{"formula": "dried amorphous SiO2, with strained, exposed Si and 1.4 free OH per nm²", "case": "Si atom (bonded to 3 O and C, and to O of the surface) of intact adsorbed Si(nPr)(OMe)3, coverage 0.69 per nm²", "xc": "r²SCAN+rVV10", "remark": "one small patch, and a learned potential made the glass; the surface is metastable, as it has a lower form", "shortest Si–O bond [Å]": 1.63, "maximum Si–O bond length [Å]": 1.92, "silicon–carbon bond length [Å]": 1.85, "distance from adsorbate Si to the bonded surface O atom [Å]": 1.70, "vertical offset Δz from the highest non-H atom of the pre-adsorption surface [Å]": 1.0}